CuIrS2 (No. 166) by rev-vdW-DF2 => calculated band-gap energy 0.91 eV
TaCo6Si6 (No. 191), (10-11)-oriented surface, 3.6 Å film by HSE06 hybrid DFT => calculated band-gap energy 0.00 eV
TiMo2Si5Ge (No. 5) by r2SCAN meta-GGA => calculated band-gap energy 0.00 eV
ScMnRh2 (No. 225), (110)-oriented surface, 8.7 Å film by HSE06 hybrid DFT => calculated band-gap energy 0.00 eV
Co2AuSn4 (No. 166) by HSE06 hybrid DFT => calculated band-gap energy 0.00 eV
Hf2AlC MAX phase, (10-10)-oriented surface, 11.2 Å film by HSEsol => calculated band-gap energy 0.00 eV
MgHfPt2SbAs (Fdd2) by mBEEF => calculated band-gap energy 0.00 eV
Mg2MnBr6 (No. 162) by DD-RSH-CAM => calculated band-gap energy 6.43 eV
MgLaAu4Zn2 (No. 166), (10-10)-oriented surface, 3.9 Å film by DFT (PBEsol) => calculated band-gap energy 0.00 eV
WRh3 (No. 59), (100)-oriented surface, 6.5 Å film by HLE17 => calculated band-gap energy 0.00 eV
BaMg2Au (No. 160), (11-20)-oriented surface, 4.8 Å film by HISS => calculated band-gap energy 0.00 eV
LaNiAu2 (No. 63), (010)-oriented surface, 14.6 Å film by HISS => calculated band-gap energy 0.00 eV
CsK2At3 (No. 164), (10-10)-oriented surface, 9.0 Å film by DFT-LDA => calculated band-gap energy 2.16 eV
Sc5Co4Ga (No. 123), (110)-oriented surface, 8.8 Å film by HSE06 hybrid DFT => calculated band-gap energy 0.00 eV
InTeS2 (No. 166), (11-20)-oriented surface, 5.7 Å film by HSE06 hybrid DFT => calculated band-gap energy 0.00 eV
RhPt (No. 166), (10-11)-oriented surface, 7.0 Å film by HSE06 hybrid DFT => calculated band-gap energy 0.00 eV